Computed values

| Compound | System | Method | Complex binding energy for Si_Hf^{+} + W_Hf^{2+} → (Si_Hf–W_Hf)^{3+} (positive means attraction) [eV] | Complex binding energy for Si_Hf^{0} + W_Hf^{2+} → (Si_Hf–W_Hf)^{2+} (positive means attraction) [eV] | Complex binding energy for Si_Hf^{0} + W_Hf^{+} → (Si_Hf–W_Hf)^{+} (positive means attraction) [eV] | Complex binding energy for Si_Hf^{0} + W_Hf^{0} → (Si_Hf–W_Hf)^{0} (positive means attraction) [eV] | Complex binding energy for Si_Hf^{-} + W_Hf^{0} → (Si_Hf–W_Hf)^{-} (positive means attraction) [eV] | Complex binding energy for Si_Hf^{-} + W_Hf^{-} → (Si_Hf–W_Hf)^{2-} (positive means attraction) [eV] |
|---|---|---|---|---|---|---|---|---|
| monoclinic HfO2 | tungsten-for-hafnium substitution complexed with a silicon-for-hafnium substitution (WHf–SiHf) | HSE06 | 0.33 | 0.81 | 0.43 | 0.05 | 0.03 | 0.07 |